Q: What does r2SCAN+rVV10 give for LaPoBr (Pnma)?
A: The d_NN(La–Br) is 3.14 Å and the d_NN(La–Po) is 3.40 Å.

Q: What does r2SCAN+rVV10 give for BaLaAgSe3 (Pnma)?
A: The d_NN(Ag–Se) is 2.60 Å, the d_NN(La–Se) is 3.05 Å and the d_NN(Ba–Se) is 3.26 Å.

Q: What does DFT (r2SCAN) give for MgIn12Bi3 (P4/mmm)?
A: The distance between nearest indium atoms is 3.24 Å, the d_NN(Mg–In) is 3.24 Å and the d_NN(In–Bi) is 3.31 Å.

Task: estimate the DFT (r2SCAN) result for IrCr5 (P4/mmm).
Answer: distance between nearest chromium atoms 2.53 Å and d_NN(Cr–Ir) 2.64 Å

Q: What does DFT (r2SCAN) give for Rh3Ca (C2/m)?
A: The distance between nearest rhodium atoms is 2.59 Å and the d_NN(Ca–Rh) is 3.00 Å.

Task: estimate the r2SCAN+U+rVV10 result for KLi2TiCl6 (P-1).
Answer: d_NN(Ti–Cl) 2.43 Å, d_NN(Li–Cl) 2.47 Å and d_NN(K–Cl) 3.10 Å

Task: estimate the DFT (r2SCAN) result for Sn2Zn2K3Cs (Pm).
Answer: d_NN(Zn–Sn) 2.58 Å, d_NN(K–Sn) 3.69 Å, d_NN(K–Zn) 3.75 Å and d_NN(Cs–K) 3.79 Å

Q: What does r2SCAN+U give for V5O10B2 (P2_12_12)?
A: The d_NN(B–O) is 1.37 Å and the d_NN(V–O) is 1.92 Å.

Task: estimate the r2SCAN+rVV10 result for C9H8Br2O3 (P21).
Answer: d_NN(H–O) 0.97 Å, d_NN(C–H) 1.08 Å, d_NN(C–O) 1.22 Å, distance between nearest carbon atoms 1.33 Å and d_NN(C–Br) 1.87 Å

Q: What does r2SCAN+rVV10 give for Cs3Sn2I5Cl2 (I4/mmm)?
A: The d_NN(Sn–Cl) is 2.68 Å, the d_NN(Sn–I) is 3.10 Å, the d_NN(Cs–Cl) is 3.34 Å and the d_NN(Cs–I) is 3.92 Å.

Q: What does DFT (r2SCAN) give for barium tetrahydroaluminate (R-3m)?
A: The d_NN(Al–H) is 1.61 Å and the d_NN(Ba–H) is 2.64 Å.

Task: estimate the DFT (r2SCAN) result for Cs2CO3 (P63/mmc).
Answer: d_NN(C–O) 1.29 Å and d_NN(Cs–O) 3.00 Å